DFT results

Within r2SCAN meta-GGA, TiNiPb [Cmcm] (remark: doubtful: it includes the strain energy of another functional's geometry) is found to have a formation energy of -0.10 eV per atom.